Calculated properties

At the HSE06 on r2SCAN geometries level, the O atom (of those within 4 Å) whose 1s level changes most at an O vacancy holding one H (charge -1; with two electrons trapped on metals) in In-Ga-Zn oxide (amorphous, 4:2:3 metal atomic ratio) (remark: such values missed their lab check; a learned potential made the glass; most sites may ionize in a larger cell; some sites include a lasting rearrangement of the glass; most sites are probably less stable than at charge +1) shows a mean abs(C_Q) of ¹⁷O over 23 sites of 4.09 MHz, a lower end of the range of ¹⁷O C_Q magnitudes across 23 sites of 1.85 MHz, a ¹⁷O C_Q magnitude (max of 23 sites) of 5.80 MHz, a ¹⁷O C_Q magnitude std. dev. (1σ, 23 sites) of 1.29 MHz, a mean absolute value of C_Q(O-17) over the 3 sites bonded to 2 In, 1 Ga plus 1 Zn of 2.66 MHz and a mean ¹⁷O abs(C_Q), 5 sites bonded to 3 In of 4.33 MHz. At the LAK on r2SCAN geometries level, the O atom (of those within 4 Å) whose 1s level changes most at an O vacancy holding one H (charge -1; with two electrons trapped on metals) in non-crystalline In-Zn oxide of metal composition In:Zn = 2:1 (remark: such values missed their lab check; a learned potential made the glass; most sites may ionize in a larger cell; some sites aren't minima in HSE06; some sites include a lasting rearrangement of the glass; most sites are probably less stable than at charge +1) shows a mean abs(C_Q) of ¹⁷O over 22 sites of 3.05 MHz, a lower end of the range of ¹⁷O C_Q magnitudes across 22 sites of 1.17 MHz, a ¹⁷O C_Q magnitude (max of 22 sites) of 4.96 MHz, a ¹⁷O C_Q magnitude std. dev. (1σ, 22 sites) of 1.15 MHz, a mean magnitude of the ¹⁷O quadrupolar coupling constant C_Q over the 4 sites coordinated by 2 In and 1 Zn of 3.95 MHz and a mean ¹⁷O abs(C_Q), 6 sites bonded to 3 In of 3.94 MHz. At the LAK on r2SCAN geometries level, a hydroxyl's O at interstitial H (charge +1) in non-crystalline In-Zn oxide of metal composition In:Zn = 1:3 (remark: such values missed their lab check; a learned potential made the glass; some sites include a lasting rearrangement of the glass) shows a mean abs(C_Q) of ¹⁷O over 31 sites of 5.00 MHz, a lower end of the range of ¹⁷O C_Q magnitudes across 31 sites of 2.37 MHz, a ¹⁷O C_Q magnitude (max of 31 sites) of 7.00 MHz, a ¹⁷O C_Q magnitude std. dev. (1σ, 31 sites) of 1.16 MHz, a mean magnitude of the ¹⁷O quadrupolar coupling constant C_Q over the 6 sites coordinated by 2 In and 1 Zn of 4.41 MHz and a mean magnitude of the ¹⁷O quadrupolar coupling constant C_Q over the 4 sites coordinated by 1 In and 1 Zn of 4.94 MHz. At the HSE06 on r2SCAN geometries level, the O atom (of those within 4 Å) whose 1s level changes most at an O vacancy (charge 0) in amorphous In-Ga oxide (In:Ga = 1:1) (remark: such values missed their lab check; a learned potential made the glass; some sites may ionize in a larger cell; some sites aren't minima in HSE06; some sites include a lasting rearrangement of the glass) shows a mean abs(C_Q) of ¹⁷O over 32 sites of 4.75 MHz, a lower end of the range of ¹⁷O C_Q magnitudes across 32 sites of 1.62 MHz, a ¹⁷O C_Q magnitude (max of 32 sites) of 7.02 MHz, a ¹⁷O C_Q magnitude std. dev. (1σ, 32 sites) of 1.45 MHz, a mean ¹⁷O abs(C_Q), 5 sites bonded to 3 Ga of 5.96 MHz and a mean magnitude of the ¹⁷O quadrupolar coupling constant C_Q over the 11 sites coordinated by 2 In and 1 Ga of 5.31 MHz. According to r²SCAN, the O atom (of those within 4 Å) whose 1s level changes most at an O vacancy (charge 0) in non-crystalline In-Zn oxide of metal composition In:Zn = 1:5 (remark: such values missed their lab check; a learned potential made the glass; some sites may ionize in a larger cell; some sites include a lasting rearrangement of the glass) has a mean abs(C_Q) of ¹⁷O over 24 sites of 2.42 MHz, a lower end of the range of ¹⁷O C_Q magnitudes across 24 sites of 0.81 MHz, a ¹⁷O C_Q magnitude (max of 24 sites) of 4.25 MHz, a ¹⁷O C_Q magnitude std. dev. (1σ, 24 sites) of 1.05 MHz, a mean magnitude of the ¹⁷O quadrupolar coupling constant C_Q over the 9 sites coordinated by 1 In and 3 Zn of 2.23 MHz and a mean ¹⁷O abs(C_Q), 8 sites bonded to 4 Zn of 2.37 MHz.